First-principles data

compound & symmetry & system & theory & Si–H–Al bond angle [°] \\
\hline
θ-Al2O3 & C2/m & Si on Al's site next to interstitial H, charge 0, C1 symmetry, atom: the defect's H, with 1 Si and 1 Al as neighbours & DFT-r2SCAN & 108 \\